compound & functional & remark & log₁₀ reaction probability per collision (100 °C, high-pressure limit) & log₁₀ reaction probability per collision (200 °C, high-pressure limit) & log₁₀ reaction probability per collision (300 °C, high-pressure limit) & log₁₀ reaction probability per collision (400 °C, high-pressure limit) \\
\hline
TiF4 + HBr → TiBrF3 + HF (gas-phase protonolysis) & transition-state theory with Eckart tunneling on ωB97M-V//ωB97X-D3(BJ) & this method missed its lab check on rates & -11.1 & -9.4 & -8.4 & -7.6 \\